Calculated properties

PBEsol predicts that Sn2Ge2SSe3 [R-3m] (+2.4% biaxial strain in the (0001) plane, other dimensions held) has an average nearest-neighbor distance of 2.869 Å, a minimum first-shell distance around Se of 2.845 Å and a largest Se–ligand distance in the first coordination shell of 2.985 Å.
r²SCAN gives an isolated sheet of Sb₂Se₂Te (+1.5% uniaxial strain in its plane, at right angles to a shortest lattice vector) an average nearest-neighbor distance of 2.877 Å, a distance between the outermost atomic planes of 7.099 Å, a minimum first-shell distance around Sb of 2.807 Å, a largest Sb–ligand distance in the first coordination shell of 3.164 Å and a transverse in-plane strain ε_trans of -0.466 %.
PBE predicts that Ti₃NbO₈ [P2/m] (+4.5% shear strain between [010] and [001]) has an average nearest-neighbor distance of 1.965 Å, a minimum first-shell distance around O of 1.930 Å and a largest O–ligand distance in the first coordination shell of 2.065 Å.
PBE predicts that ordered In₀.₂₅Ga₀.₇₅Sb [Pmm2] (on the lattice of InAl3Sb4) has an average nearest-neighbor distance of 2.715 Å and a mean distance d_avg of the 4 nearest atoms from the Ga site of 2.707 Å.
PBE gives tetragonal TiSrO₃ (-3% biaxial strain in the (001) plane, other dimensions held) an average nearest-neighbor distance of 2.065 Å, a minimum first-shell distance around Sr of 2.568 Å and a largest Sr–ligand distance in the first coordination shell of 2.940 Å.
PBEsol gives an isolated sheet of NiMnCl₄ an average nearest-neighbor distance of 2.397 Å, a distance between the outermost atomic planes of 2.748 Å, an a-axis lattice constant of 3.508 Å, a length of lattice vector b of 6.086 Å and a mean distance d_avg of the 6 nearest atoms from the Mn site of 2.489 Å.
r²SCAN gives ThCr2Si2-type Rh₂BaAs₂ (+2% uniaxial strain along [100], other dimensions held) an average nearest-neighbor distance of 2.649 Å, a minimum first-shell distance around As of 2.446 Å and a largest As–ligand distance in the first coordination shell of 2.466 Å.
PBEsol predicts that Co9PtNi2 [P4/mmm] (+4.5% biaxial strain in the (001) plane, other dimensions held) has an average nearest-neighbor distance of 2.514 Å, a minimum first-shell distance around Ni of 2.497 Å and a largest Ni–ligand distance in the first coordination shell of 2.601 Å.
PBEsol gives TaHfSi2 [P21/m] (on the lattice of ZrHfSi2) an average nearest-neighbor distance of 2.584 Å and a mean distance d_avg of the 7 nearest atoms from the Ta site of 2.740 Å.
PBE gives ordered InP₀.₅Sb₀.₅ [R3m] (on the lattice of In2PAs) an average nearest-neighbor distance of 2.568 Å and a mean distance d_avg of the 4 nearest atoms from the Sb site of 2.717 Å.
r²SCAN gives Ba3O2Se [P-3m1] (on the lattice of Sr3O2Se) an average nearest-neighbor distance of 2.713 Å and a mean distance d_avg of the 6 nearest atoms from the Ba site of 2.777 Å.
PBEsol gives Ti₂CaBaO₆ [P4/mmm] (on the lattice of SrCaTi2O6) an average nearest-neighbor distance of 2.075 Å and a mean distance d_avg of the 12 nearest atoms from the Ba site of 2.787 Å.